the gas-phase ion-pair formation e⁻ + Sc(SiH3)Cl2 → Sc(SiH3)Cl⁺ (rearranged) + Cl⁻ + e⁻ by ωB97M-V//ωB97X-D3(BJ) (remark: not checked against measurements) -> thermochemical threshold at 0 K 8.21 eV
dissociative electron capture by gaseous MoOCl4 to give MoOCl3⁻ and atomic chlorine by PBE0-D3(BJ)//ωB97X-D3(BJ) (remark: not checked against measurements) -> thermochemical threshold at 0 K -0.97 eV
gas-phase ion-pair formation e⁻ + TaCl5(thf) → TaCl4(thf)⁺ + Cl⁻ + e⁻, thf: tetrahydrofuran by PBE0-D3(BJ)//ωB97X-D3(BJ) (remark: not checked against measurements) -> thermochemical threshold at 0 K 6.57 eV
reaction WOS(g) + e⁻ → WS⁺(g) + O⁻(g) + e⁻ by CCSD(T)//ωB97X-D3(BJ) (remark: not checked against measurements; some of this molecule's thresholds have a large triples correction; a ground state's spin is unsure) -> thermochemical threshold at 0 K 13.11 eV